Calculated properties

ferroelectric orthorhombic HfO$_{2}$, substitutional F on the O site neighboring substitutional N on the O site (FO–NO), charge -1, spin 1/2, on the O site with 3 Hf at a mean 2.10 Å and the O site with 4 Hf at a mean 2.18 Å, about C1 symmetry, nucleus: O with 3 Hf at 2.03 to 2.15 Å, 2.15 Å from the atom with the most spin by r²SCAN on HSE06 geometries (remark: this charge is never the stable one; the electron may be partly the host's own) -> quadrupole coupling eQVzz/h of ¹⁷O 1.94 MHz, net spin on the atom (in its Voronoi cell) 0.070 electrons